Computed values

| Compound | Case | Theory | Remark | Bond cleavage energy at 0 K [eV] |
|---|---|---|---|---|
| gas-phase dissociation MoCp(OH) → Mo(OH) + Cp | - | r2SCAN-D4//ωB97X-D3(BJ) | not checked against measurements | 3.78 |
| the gas-phase dissociation GaCl3(OH2) → GaCl2(OH2) + Cl | - | PBE0-D3(BJ)//ωB97X-D3(BJ) | not checked against measurements | 4.24 |
| gas-phase dissociation AlMe2(dmp) → AlMe2 + dmp | dmp: 3-dimethylaminopropyl | PBE0-D3(BJ)//ωB97X-D3(BJ) | not checked against measurements | 4.19 |
| gas-phase dissociation SnMe3(NEt2) → SnMe2(NEt2) + CH3 | - | PBE0-D3(BJ)//ωB97X-D3(BJ) | not checked against measurements | 2.71 |
| the gas-phase dissociation MgH(NEtMe) → MgH + NEtMe | - | ωB97M-V//ωB97X-D3(BJ) | not checked against measurements | 3.01 |
| gas-phase dissociation CoCl2(OMe2) → CoCl2 + Me2O | - | PBE0-D3(BJ)//ωB97X-D3(BJ) | not checked against measurements | 0.85 |
| reaction PbBr$_2$(g) → PbBr(g) + Br(g) | - | ωB97M-V//ωB97X-D3(BJ) | not checked against measurements | 2.78 |
| the gas-phase dissociation SiCl3(StBu) → SiCl2(StBu) + Cl | - | PBE0-D3(BJ)//ωB97X-D3(BJ) | not checked against measurements | 4.48 |